DFT results

Formula & System & Theory & Remark & Result \\
\hline
reaction HI* + O* → OH* + I* on Al-terminated γ-TiAl(110) & - & optB88-vdW//rev-vdW-DF2 & the same calculation in rev-vdW-DF2 missed its lab check & activation barrier from the separately adsorbed reactants 0.14 eV \\
gas-phase reaction Ti(NMe2)3(NC4H8) → Ti(NMe2)3 + NC4H8 & NC4H8: pyrrolidino & a collision-limit estimate on CCSD(T)//PBE0-D3(BJ) & not checked against measurements & log10 of an upper bound on the high-pressure rate constant in s⁻¹ (200 °C) -19.1; log10 of an upper bound on the high-pressure rate constant in s⁻¹ (300 °C) -12.3; log10 of an upper bound on the high-pressure rate constant in s⁻¹ (400 °C) -7.6 \\